* V_O filled by two H in amorphous In-Ga-Zn-O, In:Ga:Zn = 2:3:1: HSE06 (relaxed in HSE06) (remark: a learned potential made the glass; not checked against measurements; in r2SCAN it would probably ionise first at some sites; a larger cell would probably lower r2SCAN's barrier at some sites) site-to-site standard deviation of the minimum single-hop activation energy for 2 M–H → H2 (q = 0) 0.23 eV
* dissociative ionization of gas-phase GeCl2(NH2) by electron impact to give GeCl(NH2)⁺ + Cl + 2e⁻: ωB97M-V//ωB97X-D3(BJ) (remark: not checked against measurements) thermodynamic energy threshold E_thr at 0 K 11.40 eV
* Si3N4(0001) (β phase, NH2: 6.0 nm⁻², NH: 6.0 nm⁻²), C atom (in C4H8O; bonded to H, O and C, and to N of the surface) of reacted butanal (turned into C4H10NO (with NH2 from the slab, on Si)), adsorbate coverage of 0.67 per nm²: r2SCAN on r2SCAN+rVV10 geometries (remark: other products may be lower) ground-state Bader charge of C 0.92 e, net Bader charge of the core-ionized carbon atom, core-hole charge included -0.20 e, core-hole-induced increase in the adsorbate's Bader electron count (overestimates CT) 0.66
* an O vacancy in amorphous InGaZnO4 of low density (4.75 g/cm³), 168-atom sample no. 4: DD-PBE0 + transition-state theory with r2SCAN prefactors (remark: a learned potential made the glass; not checked against measurements; corrected for the glass's own relaxation) Ea of defect diffusion in charge state +2, 100–400 °C 1.56 eV, base-10 logarithm of the diffusivity prefactor D0 in cm²/s in the +2 charge state, 100–400 °C -1.1
* cleavage of the Mo(CO)4–CO bond in gas-phase Mo(CO)5: r2SCAN-D4//ωB97X-D3(BJ) (remark: not checked against measurements) 0 K bond dissociation energy 1.72 eV
* amorphous Ga-Zn mixed oxide with a molar Ga-to-Zn ratio of 1:1, Ga atom (bonded to 4 O; 3.08 Å from the defect) at interstitial H (charge +1; as a hydroxyl; nearest metals Ga at 2.4 Å, Ga at 2.6 Å, Zn at 2.6 Å, Zn at 2.6 Å and Zn at 2.6 Å): DFT-r2SCAN (remark: such values missed their lab check; a learned potential made the glass; includes a lasting rearrangement of the glass) ⁷¹Ga quadrupole coupling constant (C_Q) 9.9 MHz, asymmetry ηQ of the quadrupole coupling tensor 0.69
* gas-phase reaction POCl3 + HF → POFCl2 + HCl: PBE0-D3(BJ) (remark: not checked against measurements; the barrier from the reactants' complex may be much higher) enthalpy of activation, ΔH‡, at T = 298 K for a single step, with separated reactants as the zero of enthalpy 187.5 kJ mol⁻¹, activation entropy at 298 K and 1 bar for a single step, relative to separated reactants -129 J/(mol K)
* hydroxylated monoclinic ZrO2(-111), with 4.5 bridging OH per nm², reaction [C4H11O3P]* + Ru(tmm)(CO)3 → [C4H11O3P]Ru(tmm)(CO)2* + CO (Ru(tmm)(CO)3 = tricarbonyl(trimethylenemethane)ruthenium) at a full inhibitor layer of butylphosphonic acid (bound by BuPO3H2 + OH* → PC4H10O3* + H2O; 4.5 per nm²), 1.33 nm² cell, gas at 10 Pa: transition-state theory on r2SCAN+rVV10 (remark: not checked against measurements; the reference layer relaxed to a lower form; the separated products may be too high; with estimated vibrations) Arrhenius activation energy for desorption of the gaseous product at 250 °C 0.45 eV, log10 of the attempt frequency for desorption of the volatile product in s⁻¹ at 250 °C 12.1, log10 k_des (k_des in s⁻¹) for the gaseous product at 250 °C 7.7
* HBr on fluorinated rutile SnO2(110) (4.7 terminal F and 4.7 bridging F per nm²), non-dissociative adsorption, θ = 0.78 nm⁻²: rev-vdW-DF2//r2SCAN+rVV10 (remark: not checked against measurements; depends on the slab's thickness) energy of adsorption, negative when adsorption is favorable -0.33 eV
* the reaction OSiO* → SiO* + O* on Si-terminated IrSi(011) (axes b < a < c): RPBE//rev-vdW-DF2 activation energy from the adsorbed reactant 1.20 eV
* zinc-blende silicon carbide, Ti on the C site: DFT-r2SCAN minimum Ti–Si interatomic distance in charge state 0 2.26 Å, Δr(Ti) from the lattice site, q = 0 1.11 Å
* c-CH(CH2CH3)CH2CH2CH2CH2/Rh(111): rev-vdW-DF2 maximum C–C bond distance in the adsorbate 1.55 Å, intra-adsorbate C–H bond length 1.14 Å